Computed values

Q: What does r2SCAN+rVV10 give for trigonal Hf3Zr2S6Se4 (P3m1) (under an applied pressure of 1 GPa)?
A: The theoretical band gap is 0.47 eV.